DFT results

Task: estimate the RPBE result for Al diffusion along the Σ13 (510)[001] symmetric tilt grain boundary in bcc Mo (remark: the same calculation in r2SCAN missed its lab check).
Answer: Al_Mo–V_Mo pair migration barrier along [1-50] 2.95 eV and Em(Al_i) along [001], interstitial or interstitialcy 1.68 eV